B3 magnesium selenide by GW (G0W0 from r2SCAN) => calculated energy band gap 4.49 eV [experiment: band gap = 4.0 eV (zincblende)]
tetragonal LaRu₂GeP (space group I4mm) by r2SCAN => minimum optical phonon frequency ω_min at the Γ point (imaginary modes negative) 110.4 cm^-1
cubic Pt₃Rh intermetallic (space group Pm-3m) by LDA => enthalpy of formation -0.01 eV atom⁻¹
triclinic As₂OSeS (space group P1), -1.6% biaxial strain in the (010) plane by r2SCAN+D3(BJ) => distance from As to its farthest first-shell neighbor 2.508 Å, out-of-plane strain normal to (010) 0.579 %
monoclinic Ba₂BiTaO₆ by PBEsol => Θ_D (elastic) 317.3 K
orthorhombic cesium bismuth fluoride (CsBi₂F₇) (space group Cmmm), -0.75% uniaxial strain along [001] by PET-MAD-S 1.6 (machine-learned potential) (remark: without LO-TO splitting) => highest optical phonon frequency at Γ 446 cm^-1
B3AlP3As (space group Amm2) by OFR2 => atomic volume 14.4 A^3/atom
monoclinic strontium lead telluride (SrPb₅Te₆) (space group C2/m), at 3 GPa by optB88-vdW => atomic volume 34.4 A^3/atom
tetragonal lutetium zirconium titanium phosphide (LuZrTi₂P₂) (space group I4mm), +0.75% biaxial strain in the (001) plane by PBEsol+DMFT => largest paramagnetic-state d-shell local moment at long times 0.249 Bohr magnetons, largest instantaneous d-electron local moment 1.646 Bohr magnetons, mass enhancement factor 1.196
rhombohedral ZnTlAsSe (space group R3m) by optB86b-vdW => DOS near E_F (about ±0.2 eV) 0.035 states/eV per atom
tetragonal Sc₂Au₄ZnGa intermetallic (space group P4/mmm) by PBEsol => calculated energy band gap 0.00 eV
In3GaSbAs3 (space group Amm2), +2.4% biaxial strain in the (100) plane by r2SCAN => atomic volume 29.5 A^3/atom
tetragonal potassium calcium bismuth arsenide (K₂Ca₂BiAs) (space group P4mm), -0.75% biaxial strain in the (001) plane by DD-r2SCANH => calculated minimum direct band gap 2.253 eV
cubic calcium scandium oxide (space group Fd-3m) by rigid-ion Morse (force field) (remark: without LO-TO splitting) => highest optical phonon frequency at Γ 776 cm^-1
W3MoC4 (space group Pmm2) by BEEF-vdW => atomic volume 10.5 A^3/atom
trigonal palladium platinum antimonide (PdPtSb₂) (space group P-3m1) by vdW-DF2 => atomic volume 23.9 A^3/atom